According to r2SCAN+rVV10, C10H4Br2N4S4 [P21/c] (at 3 GPa) has an electron effective mass of 1.52 electron masses. According to r2SCAN+D3(BJ), BiSbSe3 [C2/m] has an electron effective mass of 0.19 electron masses. At the r2SCAN+D3(BJ) level, C2H4N2S2 [P21/c] shows an electron effective mass of 1.29 electron masses. At the r2SCAN level, Ge1 N1 O2 Y1 [Imma] shows an electron effective mass of 0.70 electron masses. At the r2SCAN level, BaCaGeS4 [P21/m] (-2% uniaxial strain along [100]) shows an electron effective mass of 0.87 electron masses. According to rev-vdW-DF2, PdO2F2 [P-1] has an electron effective mass of 2.12 electron masses. At the r2SCAN level, Al2 Cd3 P4 [C2/c] shows an electron effective mass of 0.34 electron masses. According to LDA, Br4 C4 S3 [P-1] (+1.5% biaxial strain in the (010) plane, other dimensions held) has an electron effective mass of 1.79 electron masses.